Computed values

Q: What does revTPSS give for MgIn2 (Cmmm) (remark: doubtful: it includes the strain energy of another functional's geometry)?
A: The enthalpy of formation is -0.03 eV/atom.

Task: estimate the SCAN+rVV10 result for ZnIn3AsTe4 (P1, No. 1).
Answer: enthalpy of formation -0.37 eV/atom

Task: estimate the optB86b-vdW result for Ag2SiSTe2 (Cmc2_1, No. 36) (remark: doubtful: it includes the strain energy of another functional's geometry).
Answer: enthalpy of formation -0.11 eV/atom

Task: estimate the DFT (PBEsol) result for AuCuAl (Ama2).
Answer: enthalpy of formation -0.32 eV/atom